Simulation summary

Q: What does r2SCAN+rVV10 give for a Sc2ZnAl(211) slab (Fm-3m)?
A: The surface energy γ is 1.7 J/m².

Q: What does r2SCAN+rVV10 give for a Cs2Te2S(10-1) slab (P21)?
A: The surface energy γ is 0.2 J/m².

Task: estimate the r2SCAN+rVV10 result for the (010) surface of Cd4InGaAs2S4 (Cm).
Answer: surface energy γ 0.6 J/m²

Task: estimate the r²SCAN result for the (110) surface of Pd4S (P-421c).
Answer: surface energy γ 1.1 J/m²

Task: estimate the r²SCAN result for a NaGa3(N3)N3(010) slab (Pmn21).
Answer: surface energy γ 0.1 J/m²

Q: What does r2SCAN+rVV10 give for a CuBe3AlTe5(310) slab (P1)?
A: The surface energy γ is 0.6 J/m².

Q: What does r²SCAN give for a Tl2Mg2O5(11-20) slab (P63/mmc) (remark: perhaps lowered by a distortion)?
A: The surface energy γ is 0.7 J/m².

Q: What does r2SCAN+rVV10 give for a TlBiTe2(10-11) slab (P63/mmc)?
A: The surface energy γ is 0.4 J/m².